Computed values

HSE06 on r2SCAN+rVV10 geometries gives antipolar orthorhombic (Pbca) ZrO2 with Ga on 3.12% of the cation sites and Ta on 3.12% of the cation sites (stress-free, one quasi-random Zr30GaTaO64 cell) (remark: not checked against measurements) an energy relative to the polar orthorhombic Pca2_1 phase of -0.5 meV per formula unit.
ωB97X-D3(BJ) gives the gas-phase oxidative addition Ru(C2H5)Cp(CO) + SiH2Cl2 → Ru(SiH2Cl)(C2H5)CpCl(CO) (remark: the bond is only partly broken in the product) a silicon–chlorine distance across the broken bond in the product of 2.49 Å, a MBO of the broken Si–Cl bond in the product of 0.40, a length of the new ruthenium–silicon bond in the reaction product of 2.40 Å, a BO_Mayer(Ru–Si) of the new bond in the product of 0.70, a length of the new ruthenium–chlorine bond in the reaction product of 2.39 Å and a BO_Mayer(Ru–Cl) of the new bond in the product of 0.71.
rev-vdW-DF2 gives the reaction RuH2(PF3)3* → RuH2(PF3)2* + PF3* on Ru(0001) (remark: this method puts whole depositions too far uphill; a ligand is bound by another atom than usual) a reaction energy for separately adsorbed reactants and products of -0.32 eV.
DFT (PBEsol) predicts that 2-atom Rh cluster on the Mo(110) surface (lowest-energy isomer identified, without surface reaction) (remark: the same calculation in r2SCAN+rVV10 missed its lab check) has a per-atom dissociation energy of the supported cluster into isolated adatoms of 0.06 eV, an energy to remove one atom from the cluster as an isolated adatom of 0.12 eV, an E_form per atom (vs. bulk metal) of -0.17 eV and a per-atom atomisation energy of the adsorbed cluster into gas-phase atoms, leaving the clean slab of 6.84 eV.
r2SCAN+rVV10 predicts that W(110) with a top layer of composition W0.75Mg0.25 (remark: the added element's arrangement is assumed) has an E_vac − EF of 4.59 eV.
DFT (LDA) gives rutile TiO2 ((101) film clamped to the lattice of RuO2, space group P21/c, the ideal rutile cell's axes) (remark: the same calculation in PBEsol on the r2SCAN+rVV10 structure missed its lab check) an optical dielectric constant ε_opt (E ∥ a) of 7.65, a high-frequency dielectric constant along b of 7.40 and an optical-frequency dielectric constant for E ∥ c of 8.80.
DFT (r2SCAN) predicts that a Ga atom (bonded to 4 O; 3.36 Å from the defect) at interstitial H (charge -1; as H on metal; nearest metals Zn at 1.7 Å, In at 1.9 Å, Ga at 3.1 Å, Ga at 3.4 Å and Zn at 3.4 Å) in amorphous InGaZnO4 of low density (5.53 g/cm³) (remark: such values missed their lab check; a learned potential made the glass; usually not the lowest form at this charge; the sign means little, as η is near 1) has a nuclear quadrupole coupling constant C_Q of ⁷¹Ga of -17.6 MHz and an asymmetry ηQ of the quadrupole coupling tensor of 0.91.
transition-state theory on optB88-vdW//r2SCAN+rVV10 predicts that the reaction HfCp(NMe2)3 → C11H22HfN3* + H* (by C-H scission; HfCp(NMe2)3 = (cyclopentadienyl)tris(dimethylamido)hafnium) at a full inhibitor layer of trichloro(propyl)silane (bound by Si(nPr)Cl3 → SiC3H7Cl2* + Cl*; 2.0 per nm²) on clean Cu(111) (1.48 nm² supercell, gas pressure 10 Pa) (remark: not checked against measurements; a product has no bond to the surface, and might desorb; assumes that the H is carried off; the inhibitors move aside, over an unknown barrier; with estimated vibrations) has a log10 of the net rate per site in s⁻¹ at 150 °C, ignoring competing reactions of 2.0, a log10 of the net rate per site in s⁻¹ at 250 °C, ignoring competing reactions of 1.1 and a log10 of the net rate per site in s⁻¹ at 350 °C, ignoring competing reactions of 0.5.
HSE06 (partly with r2SCAN force constants) + T-matrix and Boltzmann transport predicts that Si substituting for Al in α-alumina (charge state +1, free-carrier scattering neglected, defect concentration 1 × 10²⁰ cm⁻³, directionally averaged) (remark: the same calculation in r2SCAN missed its lab check on dopants that give free carriers; the defect's scattering is probably a little low) has a lattice contribution to thermal conductivity at 300 K including boundary scattering with Lb = 20 nm of 12.3 W/(m K), a lattice contribution to thermal conductivity at 300 K including boundary scattering with Lb = 100 nm of 20.6 W/(m K) and a lattice contribution to thermal conductivity at 300 K including boundary scattering with Lb = 1000 nm of 30.5 W/(m K).
ωB97M(2)//PBE0-D3(BJ) predicts that the gas-phase reaction InCl3(NHMe2) → InCl3 + HNMe2 (remark: this method missed its lab check) has a bond dissociation enthalpy, ΔH_298 of 149.1 kJ mol⁻¹.
hybrid DFT (HSE06) predicts that B substituting for Si next to an O-site vacancy in quartz (silica) in No. 154 (charge 0, spin 1/2, about C1 symmetry, nucleus: O with 2 Si at 1.61 to 1.62 Å, 1.62 Å from the atom with the most spin, the higher in isotropic coupling's size of 2 such) has a smallest-magnitude principal value of the ¹⁷O hyperfine tensor of -83.0 MHz, an intermediate-magnitude principal value of the ¹⁷O hyperfine tensor of -84.0 MHz, a ¹⁷O A-tensor eigenvalue of largest magnitude of -108 MHz and a core-polarisation term of the isotropic ¹⁷O HFCC of 4.57 MHz.
B2GP-PLYP-D3(BJ)//ωB97X-D3(BJ) gives the gas-phase DI channel e⁻ + SnFCl₃ → 2e⁻ + SnCl₃⁺ + F (remark: not checked against measurements) a thermodynamic energy threshold E_thr at 0 K of 13.22 eV.
r2SCAN with HSE06 band edges predicts that Sb on In's site in InAl7N8 in Cm (an ordered alloy) (remark: such peaks were too low in GaN) has a peak emission energy Eem for hole capture at charge +1 (if radiative) of 2.01 eV.
DD-r2SCAN + one-dimensional multiphonon theory with HSE06 coupling predicts that Ti substituting for Si next to a C-site vacancy in 4H-silicon carbide in No. 186 (hk pair with h on the C sublattice and k on the Si sublattice, net magnetic moment 1 μB when the charge is +1 and 0 μB when it is 0) (remark: the spin is unsure; a lower electronic state was found; from an extrapolated curve; other routes probably dominate; such values missed their lab check badly, and real capture can be far faster) has an electron capture cross-section σn at 300 K via direct multiphonon emission, defect charge q = +1 before capture of 4.6e-22 cm².
ωB97M-V//ωB97X-D3(BJ) gives the ionizing collision of an electron with a free YH₂(NH₂) molecule producing YH(NH₂) + H⁺ + 2e (remark: not checked against measurements) a thermodynamic energy threshold E_thr at 0 K of 16.60 eV.
r2SCAN ΔSCF on r2SCAN+rVV10 geometries predicts that a C atom (in C4MoO4; bonded to O and Mo, and to Ir of the surface) of reacted Mo(CO)6 (split into C4MoO4 (on Ir) and 2 × CO (on Ir)) on clean Ir(111) (surface coverage 0.98 nm⁻²) (remark: its lab check passed, but had no case like this; other products may be lower) has a C 1s binding energy (referenced to the Fermi level, calibrated to one measured line) of 285.38 eV.
RPBE//rev-vdW-DF2 gives an adlayer of atomic C on Al-terminated γ-TiAl(110) (1.37 nm² cell) (remark: not checked against measurements) an integral formation energy per adsorbate at 0.7 nm⁻², CH₄(g)/H₂(g) references of 1.64 eV.
DFT (PBEsol) gives randomly distributed O interstitials in niobium trialuminide in No. 139 (D0₂₂-type, defect-to-lattice-site ratio 3.1:100) a N(EF) of 0.12 states/(eV atom).
optB86b-vdW on r2SCAN geometries predicts that Co substituting for Al in titanium trialuminide in No. 139 (most favorable crystallographically distinct site, rich conditions limited only by the pure elements or spontaneous vacancies, no other intermetallics or compounds included) (remark: not checked against measurements) has a Co impurity formation energy in the Ti-rich limit, referenced to bulk Co of 0.34 eV and a Co impurity formation energy in the Al-rich limit, referenced to bulk Co of 0.88 eV.
rev-vdW-DF2 gives solid Ta(C5H10N)5 (C5H10N has SMILES C1CC[N-]CC1) (molecular crystal, sp. gr. P21/c, Z(primitive) = 4) an average length of the Ta–N bonds of 2.047 Å, a closest intermolecular H···H contact of 2.12 Å, a minimum intermolecular C–H distance of 2.80 Å and a closest intermolecular C···C contact of 3.46 Å.
PBEsol ΔSCF on r2SCAN geometries gives B substituting for Hf in monoclinic hafnium oxide in No. 14 (charge -1, atom: O with 3 Hf at 2.06 to 2.11 Å, 2.3 Å from the defect) (remark: such values missed their lab check) an O 1s BE shift referenced to the same crystallographic site in the pristine host of -0.98 eV and an O 1s core-level shift with respect to the site-averaged pristine bulk value of -0.74 eV.
DFT (r2SCAN) predicts that an O atom (bonded to 1 In and 3 Zn; 3.20 Å from the defect) at interstitial H (charge -1; as a hydroxyl; nearest metals Zn at 2.5 Å, Zn at 2.6 Å, Ga at 2.9 Å, In at 3.4 Å and Ga at 3.5 Å) in a-InGaZnO (In:Ga:Zn = 1:1:2) (remark: such values missed their lab check; a learned potential made the glass; metals trap two of the electrons, and in HSE06 such forms are almost never as stable as charge +1) has a ¹⁷O quadrupole coupling constant (C_Q) of -2.74 MHz and an asymmetry ηQ of the quadrupole coupling tensor of 0.72.
HISS predicts that a Si dangling bond (backed by three Si) near the interface of HfO2 on Si(001) (0.6 Å into the Si from interface 1, the upper (001) face of Si against HfO2, total charge 0, reaction: among the atoms of Si• + HF, a step that breaks Si-Si, Hf-F and O-H and forms Si-F, Si-H and O-Hf) (remark: one path at one site in one model; an end point may not be fully relaxed; not checked against measurements) has an energy change from the isolated neutral dangling bond and gaseous HF to the initial state of -0.83 eV and a reaction energy ΔEr with non-interacting reactants and non-interacting products of 0.51 eV.
r2SCAN + transition-state theory with a kT/h prefactor predicts that an O vacancy near the interface of SiO2 on Si0.75Ge0.25(001) strained to Si (0.9 Å into the Si0.75Ge0.25 from interface 1, total charge +1, reaction: Si-H-Si → Si-Si + H on a nearby anion) (remark: one path at one site in one model; not checked against measurements) has a log10(kf/s⁻¹) with zero-point energy correction at 125 °C of -9.2, a log10(kf/s⁻¹) with zero-point energy correction at 400 °C of 0.1, a log10 of the ZPE-corrected reverse rate constant in s⁻¹ at 125 °C of 3.5 and a log10 of the ZPE-corrected reverse rate constant in s⁻¹ at 400 °C of 7.6.
transition-state theory on optB88-vdW//r2SCAN+rVV10 gives the reaction Ru(tmm)(CO)3 → Ru(CO)3* + tmm* (Ru(tmm)(CO)3 = tricarbonyl(trimethylenemethane)ruthenium) at a full inhibitor layer of pyridine (bound by pyridine → C5H4N* + H*; 3.8 per nm²), less one molecule per cell, on pristine C54-TiSi₂(001) (1.57 nm² supercell, gas pressure 10 Pa) (remark: not checked against measurements; an upper limit; from a constrained structure, not a true saddle; the inhibitors move aside, over an unknown barrier; the slab has a lower form; the true top may be higher; with estimated vibrations) an Arrhenius activation energy referenced to the adsorbed state at 250 °C of 1.84 eV, a log10 of the rate constant from the adsorbed state in s⁻¹ at 250 °C of -6.3 and a lg of the reactive collision probability at the surface at 250 °C of -17.0.
RPBE + defect scattering theory gives Cl substituting for Si in tungsten disilicide in No. 139 (remark: not checked against measurements; only the initial slope, as a whole at.% may add far less) a Δρ0,avg/c in the dilute limit of 199 μΩ cm per at.%.
HSE06 on r2SCAN geometries predicts that an O atom (bonded to 2 In and 2 Zn; 3.85 Å from the defect) at an O vacancy (charge 0; the missing O was bonded to 2 In and 2 Ga; nearest metals Ga at 1.5 Å, Ga at 1.9 Å, In at 2.4 Å, In at 2.5 Å and Zn at 3.5 Å) in a-InGaZnO (In:Ga:Zn = 4:2:3) (remark: such values missed their lab check; a learned potential made the glass; it may ionize in a larger cell) has a ¹⁷O quadrupole coupling constant (C_Q) of -2.09 MHz.
PBEsol (partly with r2SCAN force constants) + T-matrix and Boltzmann transport predicts that As substituting for B in c-boron nitride (q = +1, 1 unpaired spin, without phonon-carrier scattering) (remark: the same calculation in r2SCAN missed its lab check on dopants that give free carriers; the defect's scattering is probably a little low; leaves out scattering by the defect's spin or reorientation; from a small supercell, whose images affect the defect strongly) has a 300 K lattice thermal conductivity at a defect density of 1E17 cm-3 of 863 W/(m K), a phononic thermal conductivity at 300 K with 1 × 10¹⁸ defects per cubic centimeter of 824 W/(m K), a κph (T = 300 K, n_def = 1 × 10¹⁹ cm⁻³) of 651 W/(m K), a κ_latt(300 K) at a defect concentration of 1×10²⁰ cm⁻³ of 312 W/(m K) and a kL (300 K, defect conc. 1e21 cm⁻³) of 93.4 W/(m K).
RPBE//rev-vdW-DF2 gives (CH₃)₃CNH₂* on Rh(111) (remark: the same calculation in rev-vdW-DF2 missed its lab check) a surface binding energy of the adsorbate, Eb (negative if bound) of -0.32 eV and a ΔE_form with CH₄, NH₃ and H₂ gases as the energy reference of 3.01 eV.
transition-state theory on HSE06-D3(BJ)//r2SCAN+rVV10 predicts that the reaction Si2H6(g) → Si2H5* + H* (dissociative adsorption) at the two atoms of the upper terrace's last dimer (bare Si and bare Si) on otherwise H-covered Si(001)-2×1 with rebonded SB steps (4.73 nm² cell) (remark: r2SCAN+rVV10 missed its lab check on barriers; a bare dimer is flat rather than buckled in some state) has a base-10 logarithm of the per-site rate (s⁻¹, per free site) of barrier crossing from the gas at 1 Torr and 400 °C of 4.0, a base-10 logarithm of the per-site rate (s⁻¹, per free site) of barrier crossing from the gas at 1 Torr and 600 °C of 3.5, a base-10 logarithm of the per-site rate (s⁻¹, per free site) of barrier crossing from the gas at 1 Torr and 800 °C of 3.2, a base-10 logarithm of the per-site rate (s⁻¹, per free site) of barrier crossing from the gas at 1 Torr and 1000 °C of 3.0, a log10(k/s⁻¹) from the adsorbed state at 400 °C of 10.1 and a log10(k/s⁻¹) from the adsorbed state at 600 °C of 10.3.
HSE06 on r2SCAN geometries predicts that an O atom (neighbours Ga at 1.90 Å (which has 5 O), Ga at 1.91 Å (5 O), Ga at 1.92 Å (4 O), Ga at 2.35 Å (6 O); 2.89 Å from the defect) at an O vacancy (charge +1; the missing O was bonded to 3 Ga; nearest metals Ga at 1.7 Å, Ga at 1.9 Å, Ga at 2.0 Å, Ga at 3.1 Å and Ga at 3.4 Å) in amorphous Ga2O3 (remark: a learned potential made the glass; this form is never the stable one in HSE06) has a local s spin magnetization inside the PAW sphere of 0.005 electrons and a p spin population ρp inside the atom's PAW sphere of 0.047 electrons.
B2GP-PLYP-D3(BJ)//ωB97X-D3(BJ) gives the gas-phase dissociative electron attachment e⁻ + Ru(MeCp)(dmpd) → Ru(dmpd) + MeCp⁻ (dmpd: 2,4-dimethylpentadienyl) (remark: not checked against measurements) a thermodynamic energy threshold E_thr at 0 K of 4.09 eV.